First-principles data

With r²SCAN, we obtain for BaNi2Ge2 (barium nickel germanide) (space group Pnma) a DOS(E_F) of 0.34 per eV per atom.